Simulation summary

β-Si3N4 (P63/m), interstitial H, net spin 0 μB at charge +1 and 1 μB at charge 0, in a metastable form at charge 0
functional: DFT (r2SCAN)
remark: one charge is never the lowest (negative U); such values missed their lab check
ΔE_rel at q = +1, initial geometry q = 0: 1.82 eV
S (q = +1, from the q = 0 geometry): 30
effective vibrational quantum ħΩ at charge +1 along the generalized coordinate Q between charge states +1 and 0: 57 meV
effective vibrational quantum ħΩ at charge 0 along the generalized coordinate Q between charge states +1 and 0: 49 meV
emission bandwidth at 0 K for hole capture by a center of charge 0: 0.86 eV

α-quartz SiO2 (P3221), Hf on Si's site next to a vacancy of O, net spin 0 μB at charge +2 and 1 μB at charge +1, in a metastable form at charge +2
functional: hybrid DFT (HSE06)
remark: one charge is never the lowest (negative U); such values missed their lab check
ΔE_rel at q = +2, initial geometry q = +1: 3.73 eV
ΔE_rel at q = +1, initial geometry q = +2: 1.79 eV

germanium-I, point defect Au_Ge, net spin 0 μB at charge -1 and 1 μB at charge -2
functional: hybrid DFT (HSE06)
remark: the spin is unsure; such values missed their lab check
ΔE_rel at q = -1, initial geometry q = -2: 0.09 eV
S (q = -1, from the q = -2 geometry): 7.5
effective vibrational quantum ħΩ at charge -1 along the generalized coordinate Q between charge states -1 and -2: 11 meV
ΔE_rel at q = -2, initial geometry q = -1: 0.09 eV
S (q = -2, from the q = -1 geometry): 8.0
effective vibrational quantum ħΩ at charge -2 along the generalized coordinate Q between charge states -1 and -2: 11 meV

InGaZnO4 (P2/m), interstitial H next to interstitial O, with its cations ordered, net spin 1 μB at charge +2 and 0 μB at charge +1, in a metastable form at charge +1
functional: hybrid DFT (HSE06)
remark: the pair isn't bound at some charges; such values missed their lab check
ΔE_rel at q = +1, initial geometry q = +2: 1.57 eV

4H-carborundum, point defect Siᵢ, net spin 1 μB at charge +1 and 0 μB at charge 0
functional: DD-r2SCAN
remark: a lower state was found; one charge is never the lowest (negative U); such values missed their lab check
ΔE_rel at q = +1, initial geometry q = 0: 0.44 eV
S (q = +1, from the q = 0 geometry): 6.5
effective vibrational quantum ħΩ at charge +1 along the generalized coordinate Q between charge states +1 and 0: 60 meV
ΔE_rel at q = 0, initial geometry q = +1: 0.42 eV
S (q = 0, from the q = +1 geometry): 6.2
effective vibrational quantum ħΩ at charge 0 along the generalized coordinate Q between charge states +1 and 0: 61 meV

HfZrO4 (Pc), W on Hf's site, net spin 2 μB at charge 0 and 3 μB at charge -1
functional: HISS
remark: from an extrapolated curve; such values missed their lab check
ΔE_rel at q = -1, initial geometry q = 0: 1.47 eV
S (q = -1, from the q = 0 geometry): 54

monoclinic hafnium(IV) oxide (P2₁/c), Hᵢ-Sc_Hf complex, net spin 1 μB at charge -1 and 0 μB at charge -2
functional: DFT (r2SCAN)
remark: one charge is never the lowest (negative U); the pair isn't bound at some charges; from an extrapolated curve; such values missed their lab check
ΔE_rel at q = -2, initial geometry q = -1: 3.03 eV

β-Ga2O3 (C2/m), As on O's site, on the O site with 3 Ga neighbours at a mean 1.91 Å, net spin 0 μB at charge +1 and 1 μB at charge 0, in a metastable form at charge +1
functional: HISS
remark: a lower electronic state was found; one charge is never the lowest (negative U); such values missed their lab check
ΔE_rel at q = +1, initial geometry q = 0: 1.91 eV

α-aluminum(III) oxide (R3̄c), point defect V_O, net spin 0 μB at charge +2 and 1 μB at charge +1
functional: DFT (r2SCAN)
remark: such values missed their lab check
ΔE_rel at q = +2, initial geometry q = +1: 1.52 eV
S (q = +2, from the q = +1 geometry): 24
effective vibrational quantum ħΩ at charge +2 along the generalized coordinate Q between charge states +2 and +1: 54 meV
ΔE_rel at q = +1, initial geometry q = +2: 1.54 eV
S (q = +1, from the q = +2 geometry): 24
effective vibrational quantum ħΩ at charge +1 along the generalized coordinate Q between charge states +2 and +1: 55 meV

alpha-gallium mononitride, Hᵢ-Li_Ga complex, net spin 1 μB at charge 0 and 0 μB at charge -1
functional: hybrid DFT (HSE06)
remark: from an extrapolated curve; such values missed their lab check
ΔE_rel at q = 0, initial geometry q = -1: 0.48 eV
S (q = 0, from the q = -1 geometry): 12

cubic diamond (carbon), point defect F_C, net spin 0 μB at charge +1 and 1 μB at charge 0
functional: hybrid DFT (HSE06)
remark: such values missed their lab check
ΔE_rel at q = +1, initial geometry q = 0: 0.14 eV
S (q = +1, from the q = 0 geometry): 3.0
effective vibrational quantum ħΩ at charge +1 along the generalized coordinate Q between charge states +1 and 0: 48 meV
ΔE_rel at q = 0, initial geometry q = +1: 0.26 eV
S (q = 0, from the q = +1 geometry): 4.0
effective vibrational quantum ħΩ at charge 0 along the generalized coordinate Q between charge states +1 and 0: 65 meV

diamond cubic elemental silicon, point defect Irᵢ, net spin 0 μB at charge +1 and 1 μB at charge 0
functional: hybrid DFT (HSE06)
remark: the spin is unsure; such values missed their lab check
ΔE_rel at q = +1, initial geometry q = 0: 0.12 eV
S (q = +1, from the q = 0 geometry): 7.4
effective vibrational quantum ħΩ at charge +1 along the generalized coordinate Q between charge states +1 and 0: 16 meV
ΔE_rel at q = 0, initial geometry q = +1: 0.11 eV
S (q = 0, from the q = +1 geometry): 8.0
effective vibrational quantum ħΩ at charge 0 along the generalized coordinate Q between charge states +1 and 0: 14 meV

hexagonal lanthanum sesquioxide (P3̄m1), point defect Al_La, net spin 0 μB at charge 0 and 1 μB at charge -1
functional: hybrid DFT (HSE06)
remark: depends on the cell's size; such values missed their lab check
ΔE_rel at q = 0, initial geometry q = -1: 1.05 eV
S (q = 0, from the q = -1 geometry): 33
effective vibrational quantum ħΩ at charge 0 along the generalized coordinate Q between charge states 0 and -1: 26 meV
effective vibrational quantum ħΩ at charge -1 along the generalized coordinate Q between charge states 0 and -1: 25 meV

monoclinic zirconium(IV) oxide (P2₁/c), point defect Te_O, on the O site with 4 Zr neighbours at a mean 2.21 Å, net spin 0 μB at charge +4 and 1 μB at charge +3
functional: DD-r2SCAN
remark: it has rearranged away from the named sites; one charge is never the lowest (negative U); an unsure charge correction; such values missed their lab check
ΔE_rel at q = +4, initial geometry q = +3: 1.59 eV
S (q = +4, from the q = +3 geometry): 43
effective vibrational quantum ħΩ at charge +4 along the generalized coordinate Q between charge states +4 and +3: 33 meV
ΔE_rel at q = +3, initial geometry q = +4: 1.36 eV
S (q = +3, from the q = +4 geometry): 45
effective vibrational quantum ħΩ at charge +3 along the generalized coordinate Q between charge states +4 and +3: 26 meV

zinc-blende SiGe, point defect Pd_Si, an ordered alloy, net spin 1 μB at charge -1 and 0 μB at charge -2
functional: DD-r2SCAN
remark: the spin is unsure; such values missed their lab check
ΔE_rel at q = -1, initial geometry q = -2: 0.15 eV
S (q = -1, from the q = -2 geometry): 13
effective vibrational quantum ħΩ at charge -1 along the generalized coordinate Q between charge states -1 and -2: 12 meV
ΔE_rel at q = -2, initial geometry q = -1: 0.10 eV
S (q = -2, from the q = -1 geometry): 12
effective vibrational quantum ħΩ at charge -2 along the generalized coordinate Q between charge states -1 and -2: 9 meV

tetragonal hafnium(IV) silicate (HfSiO₄) (I4₁/amd), point defect V_Hf, net spin 0 μB at charge 0 and 1 μB at charge -1
functional: hybrid DFT (HSE06)
remark: a lower electronic state was found; one charge is never the lowest (negative U); such values missed their lab check
ΔE_rel at q = 0, initial geometry q = -1: 2.78 eV
ΔE_rel at q = -1, initial geometry q = 0: 4.58 eV